Computed values

- Si(100)-(2×1), with one H on each dimer atom, reaction Si-H* + Mn(EtCp)2 → Si-Mn(EtCp)* + EtCpH (ligand exchange on a hydrogen-ended surface), 1.18 nm² cell: HSE06-D3(BJ)//r²SCAN+rVV10 with a ωB97M-V cluster correction (remark: not checked against measurements; a higher saddle may lie on the way; a spin crossing wasn't calculated; its electronic state is in doubt; the path was followed in a higher electronic state; the saddle covers only a later part of the step) energy barrier measured from the adsorbed state 1.85 eV, overall energy barrier including desorption (largest rise from any state to a later one) 1.85 eV
- ordinary near-interface As–As bond in Al₂O₃/GaAs(001) (As-terminated substrate), 1.0 Å into the GaAs from interface 1, the upper As-terminated (001) face of GaAs against Al2O3, total charge 0, reaction: As-As + NH3 → As-NH2 + H-As: RPBE (remark: one path at one site in one model; the products have a lower arrangement; not checked against measurements) energy of the final state with respect to the neutral site plus free NH₃ 1.96 eV
- In-Ga-Zn oxide (amorphous, 1:2:1 metal atomic ratio), O atom (bonded to 1 In, 1 Ga and 1 Zn; to 1 In, 1 Ga and 2 Zn without the defect; 3.19 Å from the defect) at an O vacancy (charge +2; the missing O was bonded to 2 Ga and 1 Zn; nearest metals Ga at 1.9 Å, Zn at 2.3 Å, Ga at 2.6 Å, Zn at 3.2 Å and Zn at 3.2 Å): r2SCAN (remark: not checked against measurements; a learned potential made the glass; without the cell's charged background, about 0.2 eV higher per unit of positive charge; with the core hole its sign may differ) initial-state O 1s binding energy relative to the average for oxygen in the defect-free film -0.52 eV, change in the atom's initial-state O 1s binding energy on introducing the defect -0.41 eV
- CaF₂(111) surface, ligand transfer F* + Hacac → acac* + HF, which hands acac to a top Ca atom (originally bonded to 7 F), 1.52 nm^2 surface supercell: r²SCAN+rVV10 (remark: not checked against measurements) adsorption energy of the unreacted molecule (negative = exothermic) -0.90 eV, overall reaction energy, separated reactants to separated products 0.54 eV, ΔE from separated reactants to adsorbed products, prior to desorption -0.28 eV, reaction energy of the product desorption step 0.82 eV
- ZnInGaO4 (R3m), W on In's site, ordered model, charge +2, 1 unpaired electron: HSE06 (remark: its small supercell probably lowers the symmetry) smallest eigenvalue of the on-site force-constant matrix of W 21.6 eV/Å², W self-force constant in the principal direction of intermediate stiffness 31.3 eV/Å², maximum principal value of the onsite force-constant tensor Φii of the tungsten atom 32.9 eV/Å²
- HF-assisted oxidation by H₂O₂ in water of the Ge-Si bond in a GeH(OH)₂-SiH₃ cluster representing SiGe, 3 extra explicit H2O, preassociated etchant at 1 mol/L, multistep oxidation: ωB97M-V/SMD//B3LYP-D4 (remark: this method missed its lab check; the change with temperature is unreliable; B3LYP-D4 and ωB97M-V disagree, so the saddle may be misplaced; ωB97M-V's barriers for Ge and SiGe are far above those from measured etch rates) Gibbs energy of activation at 80 °C taken as the largest increase from the reactants or any preceding minimum 83.4 kJ mol⁻¹, log10 of the reaction rate per bond in 1/s from the Eyring equation at 80 °C with the preassociated etchant complex at 1 M 0.5
- ferroelectric Pca2_1 Hf₀.₅Zr₀.₅O₂(001) film sandwiched between Ti-terminated TiN(111) electrodes under short-circuit conditions, 8 cation planes thick, ordered alloy, rock-salt TiN strained to fit the film, abrupt single-domain model, polarization counted from cubic fluorite, with Ta in place of all the outermost cations and 1/2 O added for each outermost cation at its top interface, polarized toward the top interface: LDA on r²SCAN+rVV10 geometries (remark: not checked against measurements; the reference film became distorted at an interface) change in electron barrier height at the top interface relative to the stoichiometric interface 0.66 eV
- anatase (TiO₂), Cr dopant on a Ti site (Cr_Ti), charge -1, spin 3/2, about D2d symmetry, nucleus: Ti with 6 O at 1.90 to 2.01 Å, 3.01 Å from the atom with the most spin, mean of 4 alike: r²SCAN on HSE06 geometries spin density integrated over the atom's Voronoi cell 0.013 electrons
- individual W atom on the (110) surface of Ag: transition-state theory on r²SCAN+rVV10 (remark: this method missed its lab check on barriers; the adatom is metastable, as it's lower once it enters or rearranges the surface; the prefactor is assumed, and may be tenfold off) per-path rate constant for adatom exchange with a surface atom at 25 °C 2.7e+10 s⁻¹, per-path rate constant for adatom exchange with a surface atom at 100 °C 6.6e+10 s⁻¹
- α-quartz SiO₂ (#154), S–Sn complex (S_O–Sn_Si), total magnetic moment 1 μB for q = +1 and 0 μB for q = 0: HSE06 (remark: such energies were too low in their lab check) vertical transition energy for radiative electron capture, initial charge state +1 5.26 eV, vertical photoionisation energy for electron release from charge state 0 7.49 eV, Eem^vert (h⁺ capture, initial q = 0) 0.33 eV, vertical excitation energy from the VBM to the defect level, initial charge state +1 2.56 eV
- Si0.5Ge0.5(100)-(2×1), with one F on each dimer atom, etch step F2(g) → F (on a further Ge) + F (on the site's neighbour Si and a further Ge), with the surface's Si-Ge parted (the first reaction of F2 near the Si-Si back bond of (*Si)2SiF2; once the site has reacted with 1 F2), near the site: one Si that starts bonded to Si at 2.33, Ge at 2.39, Ge at 2.39 and Ge at 2.40 Å, 1.22 nm² cell: r²SCAN+rVV10 (remark: one random arrangement of the alloy; so low a frequency is only rough) ν_imag(TS) (lower bound) 113 cm^-1
- alpha-quartz GeO₂ (#152), Y–vacancy complex (Y_Ge–V_O), charge 0, spin 1/2, about C1 symmetry, nucleus: Ge with 3 O at 1.77 to 1.82 Å, with the most spin: HSE06 (remark: this charge is never the stable one; the isotropic part lacks core polarization) ⁷³Ge isotropic HF parameter a -703 MHz, ⁷³Ge axial hyperfine parameter b (defined by A∥ = a + 2b) -20.9 MHz
- SiH₃N(CH₃)₂* dissociation to N(CH₃)₂* and SiH₃* on the Si-terminated Mo₃Si(110) surface at a precoverage of 17.7 Mo nm⁻², cell cross-section 1.35 nm^2: RPBE//rev-vdW-DF2 (remark: it may split as it lands; further bonds break past the saddle) energy barrier for the surface reaction from the adsorbed initial state 0.11 eV
- cubic In₂O₃, Mo dopant on an In site (Mo_In), charge +2, spin 1/2, on the In site with 6 O at a mean 2.19 Å, about C2 symmetry, nucleus: Mo with 6 O at 1.87 to 2.19 Å, part of the defect and with the most spin: r²SCAN on HSE06 geometries spin density integrated over the atom's Voronoi cell 0.794 electrons
- MoSi₂ (#139), cleavage fracture on a (001) plane decorated with Ti_Mo substitutional defects, C11b, Ti areal density 2.44 atoms/nm², i.e. 1 per 4 primitive cells of the cleavage plane, no net charge, cleavage between layers separated by 1.33 Å, symmetric Si termination: r2SCAN (remark: not checked against measurements) segregation energy per Ti atom from the bulk to the relaxed fracture surface (negative for an embrittler) -0.89 eV, relative change in relaxed cleavage energy compared with the pristine crystal -7.0 %, relaxed W_sep (total for the two surfaces) 4.58 J m-2
- splitting of surface-bound AlI₃ into adsorbed AlI₂ and one iodine adatom on the aluminum-terminated (110) face of Al₃Ta precovered with 8.6 chlorine atoms per square nanometer, cell cross-section 1.4 nm^2: harmonic transition-state theory on rev-vdW-DF2 (remark: this method missed its lab check on clean surfaces' barriers; the layer has a lower arrangement that the search missed; the surface itself rearranges; counts from the reactant's rearranged layer; may include a further rebuilding of the surface; may be too fast, as any rise to the separated fragments isn't counted) common logarithm of the reaction probability per surface collision from the gas phase at 300 °C, layer blocking not included -9.2
- the reaction Ru(CH3)Cp(CO)2* → RuCp(CO)2* + CH3* on Ru(0001) precovered with 7.5 CO per nm², 1.59 nm² cell: RPBE//rev-vdW-DF2 TS energy vs. gas-phase reactant 1.87 eV, transition-state destabilisation relative to the clean surface, both energies referenced to the gas (positive = less stable) 1.86 eV
- MgAl2O4 spinel (Fd-3m), Zr on Mg's site: DD-RSH-CAM zero-phonon line energy E_ZPL for capture of a hole by the defect with charge +1 6.58 eV, relaxation energy E_rel (hole capture, initial charge +1) 1.39 eV, ⟨ħω⟩ (h⁺ capture, initial q = +1) 92 meV, lower bound on the Huang–Rhys factor S for hole capture in charge state +1 15.1, classical barrier height Eb for nonradiative h⁺ capture at q = +1 4.87 eV, free-to-bound emission peak (radiative hole capture, initial q = +1) 5.20 eV
- reaction Ni(dmap)2* + H* → Ni(dmap)* + Hdmap* on Ni/Si-terminated NiSi(111), Hdmap: 1-dimethylamino-2-propanol, dmap: 1-dimethylamino-2-propoxide: harmonic transition-state theory on RPBE//rev-vdW-DF2 (remark: the saddle is only one stage's, and another may be higher; the barrier may be far too high, as the path may not begin at the reactant's lowest pose; DFT didn't follow the whole path) log10 of the forward rate constant in site⁻¹ s⁻¹ at 200 °C and unit coverages -22.5, log10 of the forward rate constant in site⁻¹ s⁻¹ at 300 °C and unit coverages -16.4, log10 of the forward rate constant in site⁻¹ s⁻¹ at 400 °C and unit coverages -12.1
- ordered Hf₀.₅Zr₀.₅O₂ (#7), N–W complex (N_O–W_Hf), polar orthorhombic phase, Hf and Zr in alternate (001) planes, charge +3, on the O site with 2 Hf at 2.04 to 2.13 Å and 1 Zr at 2.17 Å, atom: W with 1 N at 1.86 Å and 6 O at 1.90 to 2.22 Å, part of the defect: r²SCAN ΔSCF (remark: such values missed their lab check, which had only other elements) W 4f binding energy minus that of tungsten substituting for hafnium in charge state +2 -0.65 eV, initial-state component of the W 4f XPS chemical shift, referenced to tungsten substituting for hafnium in the +2 charge state -0.64 eV, final-state contribution to the W 4f core-level shift relative to W on the Hf site in charge state +2 -0.01 eV
- alpha-Al₂O₃ (#167), Cl–F complex (Cl_O–F_O), charge +1, spin 1/2, about C1 symmetry, nucleus: Al with 5 O at 1.80 to 2.20 Å, with the most spin: HSE06 (remark: this charge is never the stable one) quadrupole coupling constant CQ(²⁷Al) -5.63 MHz, η 0.27, spin density integrated over the atom's Voronoi cell 0.238 electrons, integrated s spin density inside the atomic PAW sphere 0.067 electrons, atomic p spin population ρp (PAW sphere) 0.058 electrons, d contribution to the site's PAW-sphere spin magnetisation 0.016 electrons
- diamond-cubic Ge, F–O complex (Fᵢ–Oᵢ), at the measured lattice, charge -1, Cs symmetry, atom: the defect's F, with 4 Ge and 1 O as neighbours: r2SCAN (remark: the cell may be too small) highest single-atom vibrational wavenumber with all other atoms frozen 227 cm^-1, middle principal Einstein frequency of the atom with the rest of the lattice held fixed 211 cm^-1, single-atom vibrational frequency in the softest direction with all other atoms frozen 176 cm^-1
- gaseous Ga(OiPr)2, name: diisopropoxogallium: binary-encounter-Bethe (BEB) theory on G0W0 levels//ωB97X-D3(BJ) (remark: this method missed its lab check) peak value of the total electron ionisation cross-section Q_ion 24.2 Å²
- V_O with added N near the a-Al₂O₃/a-InGaZnO₄ interface, a-Al₂O₃ side of interface 2, d = 2.0 Å: TASK (remark: one site in one model; one charge is only metastable; the glass itself may hold the carrier; the passivant doesn't stay bonded at the defect; includes a wider rearrangement of the stack; an unsure charge correction; its depth differs with its charge; the same calculation in HSE06 missed its lab check) trap energy ET − EV for the +5/+4 transition, with respect to the a-InGaZnO₄ valence band 0.05 eV
- Cl_O in amorphous In-Zn oxide (In:Zn = 2:1), on an O site originally bonded to Zn (1.87 Å), In (2.04 Å), Zn (2.05 Å): HSE06 (remark: a learned potential made the glass; not checked against measurements; one site in one model; includes a lasting rearrangement of the glass) energy of reaction of ½Cl₂ with the oxygen vacancy of charge 0 to give a filled site of charge +1 (Fermi level at the bottom of the conduction band, negative if energetically favourable) -2.40 eV, energy of reaction of ½Cl₂ with the oxygen vacancy of charge +2 to give a filled site of charge +1 (Fermi level at the bottom of the conduction band, negative if energetically favourable) -3.26 eV
- the reaction Co(CO)3(NO)* → Co(CO)2(NO)* + CO* on Al/Co-terminated CoAl(110) precovered with 4.4 CO per nm², 0.91 nm² cell: harmonic transition-state theory on r²SCAN+rVV10//rev-vdW-DF2 (remark: the same calculation in rev-vdW-DF2 missed its lab check on clean surfaces' barriers; no saddle was found on the path; the slab's lower magnetic state isn't used; may be too fast, as any rise to the separated fragments isn't counted) common logarithm of the reaction probability per surface collision from the gas phase at 300 °C, layer blocking not included 0.0
- Al self-diffusion along the coincidence interface of Al(111) with N-terminated TiN(111), lattices matched 13:12 by surface cells, in-plane rotation 16.1°, TiN lattice strained to fit by -1.7% and -1.7%: RPBE (remark: the same calculation in r2SCAN missed its lab check; an idealized interface; the clean interface may be only metastable) migration activation energy of Al monovacancies along [1̄01] 0.54 eV, migration activation energy of Al monovacancies along [12̄1] 0.54 eV, diffusion barrier of the Al self-interstitial along [1̄01] 0.08 eV, diffusion barrier of the Al self-interstitial along [12̄1] 0.08 eV
- the gas-phase ion-pair formation e⁻ + GaMe2(iPr-amd) → GaMe2⁺ + iPr-amd⁻ + e⁻, iPr-amd: N,N'-diisopropylacetamidinato: B2GP-PLYP-D3(BJ)//ωB97X-D3(BJ) (remark: not checked against measurements) thermochemical threshold Eth(0 K) 8.38 eV
- indium zinc oxide (amorphous, 5 In per 1 Zn), In atom (bonded to 6 O; 3.44 Å from the defect) at an O vacancy holding one H (charge +1; as H on metal; the missing O was bonded to 3 In and 1 Zn; nearest metals In at 2.1 Å, In at 2.2 Å, In at 2.6 Å, Zn at 3.3 Å and In at 3.4 Å): r2SCAN (remark: such values missed their lab check, which had only other elements; a learned potential made the glass) ¹¹⁵In C_Q 270 MHz, quadrupole asymmetry parameter η 0.67
- amorphous In-Ga oxide (In:Ga = 2:1), O atom (bonded to 1 In and 2 Ga; 3.92 Å from the defect) at interstitial H (charge +1; as a hydroxyl; nearest metals In at 2.4 Å, In at 2.4 Å, In at 3.0 Å, Ga at 3.1 Å and Ga at 3.1 Å): LAK on r²SCAN geometries (remark: such values missed their lab check; a learned potential made the glass) C_Q(¹⁷O) 3.95 MHz
- Cu2O (Pn-3m), interstitial H, charge 0, D2d symmetry, local vibrational mode: the highest of 2 found about its light atoms: RPBE at r²SCAN's lattice harmonic vibrational wavenumber 1045 cm^-1
- Pca2₁ ZrO₂ with Sr on 3.12% and Nb on 6.25% of the cation sites, 0 GPa, Zr₂₉Nb₂SrO₆₄ quasirandom supercell, single configuration, single domain, 1-axis on the long axis, 3-axis on the polarization vector as defined from cubic fluorite: r²SCAN+rVV10 (remark: not checked against measurements) stiffness tensor element c11 352 GPa, stiffness tensor element c22 371 GPa, stiffness tensor element c33 355 GPa, stiffness tensor element c23 121 GPa, stiffness tensor element c13 103 GPa, stiffness tensor element c12 138 GPa